First-principles data

Compound	Space group	Case	Theory	Result
MgSb2F12	C2	at 300 K	r2SCAN+rVV10	frequency at 50% cumulative lattice thermal conductivity for 100 nm grains 55 cm-1; frequency at 90% cumulative lattice thermal conductivity for 100 nm grains 214 cm-1
indium orthophosphate	I41/amd	-	r2SCAN	max. phonon frequency 1182 cm-1; zone-center wavenumber νLO of the highest longitudinal mode 1182 cm-1; average phonon frequency 474 cm-1; equivalent Debye temperature for the first phonon frequency moment 910 K; maximum phonon gap 287 cm-1; zero-point energy correction 88.2 meV/atom
Zn4(P2S6)3	C2/m	free holes	r2SCAN+SOC	maximum PF/τ at room temperature 8.1 ×10¹⁰ W/(m K² s); maximum PF/τ at 600 K 12 ×10¹⁰ W/(m K² s); maximum PF/τ at 900 K 13 ×10¹⁰ W/(m K² s)
CuPt-type InGaAs2	-	temperature: 600 K	r2SCAN+rVV10	frequency at 50% cumulative lattice thermal conductivity for 100 nm grains 60 cm-1; frequency at 90% cumulative lattice thermal conductivity for 100 nm grains 133 cm-1
Y6PtO12	R-3	temperature: 300 K	r2SCAN	κph 4.1 W/m-K; isotopically pure lattice thermal conductivity 4.2 W/m-K; lattice thermal conductivity at a grain size of 100 nm 3.0 W/m-K; phonon thermal diffusivity 1.7 mm²/s; CV per unit volume 2.46 MJ/(m³ K); anharmonic linewidth/frequency (heat-capacity-weighted, %) 2.5
Y3BiS6	R-3	-	r2SCAN+rVV10	square root of the per-axis mean-square displacement (MSD) of Y at 298 K 0.097 Å; square root of the per-axis mean-square displacement (MSD) of Bi at 298 K 0.101 Å; square root of the per-axis mean-square displacement (MSD) of S at 298 K 0.106 Å
La2CoCrO6	R-3	temperature: 300 K	r2SCAN+U	percentage ratio of third-order to harmonic forces under classical thermal sampling 14; four-phonon scattering as a percentage of all scattering of heat-carrying phonons 14; 100 × κC/(κP + κC) 10
SrCaCdP2	Cmc21	-	r2SCAN+rVV10	mean onsite force constant of the strontium atoms 68 N/m; mean onsite force constant of the calcium atoms 90 N/m; mean onsite force constant of the cadmium atoms 94 N/m; mean onsite force constant of the phosphorus atoms 105 N/m